Ge-substituted ZrO2 with the tetragonal P42/nmc structure and an Ge cation fraction of 6.25%, in-plane lattice fixed to the polar phase's (111) plane at -3% biaxial strain, most stable orientation of this phase, one Zr30Ge2O64 special quasirandom structure by r2SCAN+rVV10 (remark: the tetragonal cell is distorted, and is tetragonal only on average) -> effective coordination number of Ge 4.0, mean bond length around Ge 1.783 Å, effective coordination number of Zr 6.5, mean bond length around Zr 2.134 Å, effective coordination number of O 3.0, mean bond length around O 2.097 Å